In3GaO6 (Cmc21), at 12 GPa | r2SCAN | total (electronic + ionic) dielectric constant 13.1
MgZn2S3 (P3m1), -0.5% biaxial strain in the (0001) plane | r2SCAN | volume per atom 20.4 Å^3/atom
Ga3P2As (Pmn21) | PBEsol | bulk modulus 80 GPa
Te2As2S (R-3m) | HSE06+D3 | volume per atom 25.0 Å^3/atom
Cu6ZnGa (P-6m2) | PBEsol | density of states within about 0.2 eV of the Fermi energy 0.287 states/eV per atom
Ba2CuNiGe6 (Amm2) | r2SCAN+SOC | volume per atom 20.8 Å^3/atom
BiMgO3 (R-3), ε_biax = +2% in the (10-10) plane, all other strains zero | PBEsol (remark: without LO-TO splitting) | highest Γ-point phonon frequency 503 cm^-1
Hg4CaS3Te2 (R3m) | PET-MAD-S 1.6 (machine-learned potential) | bulk modulus 41 GPa
Sn2Rh (Fm-3m) | PET-MAD-S 1.6 (machine-learned potential) (remark: without LO-TO splitting) | highest Γ-point phonon frequency 163 cm^-1
VTa (P4/mmm), (3,3) superlattice | LDA+SOC | density of states within about 0.4 eV of the Fermi energy 1.466 states/eV per atom
SnNiRhHf (F-43m) | r2SCAN | volume per atom 16.1 Å^3/atom
GaNa2LuS4 (I-4) | PBEsol | bulk modulus 27 GPa
PbGe2SSeTe (I4mm), lattice fixed to that of Sn2PbSSeTe | HSE06 | calculated bandgap energy 1.22 eV
BeSr2P2 (Cmc21) | LDA | density of states within about 0.2 eV of the Fermi energy 0.089 states/eV per atom
Pt3HfS8 (P-3m1), +3% (0001) biaxial strain | MACE-MPA-0+D3(BJ) (machine-learned potential) | strain energy per atom 20.53 meV per atom | direction-averaged in-plane stress σ_ip (positive for tension) 5.647 GPa
InNi6Sb (P-6m2) | LDA (remark: doubtful: it includes the strain energy of another functional's geometry) | E_form -0.16 eV/atom